1. elimination of one (CH₃)₃CN ligand from surface-bound Mo((CH₃)₃CN)2(N(CH₃)₂)2, leaving Mo((CH₃)₃CN)(N(CH₃)₂)2* and (CH₃)₃CN* on Mo(321) with a 16.2 B/nm² precoverage, slab cell with a surface area of 1.67 nm²: rev-vdW-DF2 (remark: this method missed its lab check on clean surfaces' barriers; the barrier may be far too high, as the path may not begin at the reactant's lowest pose; the surface itself rearranges; only an estimate, as no saddle converged) apparent activation energy relative to the gas-phase reactant -3.45 eV